DFT results

Task: estimate the PBE+D3 result for a two-dimensional (2D) nanosheet of InSe (double layer, interlayer rotation 180°, Se–Se eclipsed across the interface).
Answer: calculated smallest direct gap 1.220 eV

Q: What does GGA-PBE give for PtRuNi2Si4 (Pm)?
A: The lattice constant a is 5.453 Å, the lattice constant b is 3.190 Å, the lattice constant c is 6.179 Å, the density is 8.124 g/cm³, the mean distance to the nearest neighbour is 2.361 Å and the β of the conventional cell is 90.45 °.

Task: estimate the PW91 result for NbWSe4 (P-6m2).
Answer: density of states within about 0.4 eV of the Fermi level 0.393 states/eV per atom

Task: estimate the GGA-PBE result for AlSb (F-43m).
Answer: bulk modulus 49 GPa
Measurements on AlSb (F-43m) find a bulk modulus of 59 GPa (polycrystal, 298 K).

Q: What does r2SCAN+rVV10 give for a two-dimensional (2D) nanosheet of CrPCl (double layer, interlayer rotation 180°, P–P eclipsed across the interface)?
A: The net moment is 0.67 μB per atom.

Task: estimate the PET-OMat-S (machine-learned potential) result for Nb4AlGaC2 (P-3m1) (2/2 SL).
Answer: volume 14.8 Å³ per atom

Q: What does PBE+D3(BJ) give for a two-dimensional (2D) nanosheet of ZrSSe (2L, θ = 180°, Se atop Zr)?
A: The ionization potential is 5.77 eV.

Task: estimate the r²SCAN result for MoB4 (Immm).
Answer: density of states within about 0.4 eV of the Fermi level 0.096 states/eV per atom

Q: What does LDA give for a sheet of VS2 (two layers, turned 180°, S over a hollow)?
A: The net moment is 0.00 μB per atom.

Task: estimate the GW (G₀W₀@PBE) result for TiPtSi (F-43m).
Answer: calculated band gap 1.28 eV

Task: estimate the GGA-PBE result for SnGeSeS (Pm) (2/2 SL).
Answer: volume 24.4 Å³ per atom

Task: estimate the GGA-PBEsol result for ZrVSiGe (Pmm2).
Answer: volume 15.9 Å³ per atom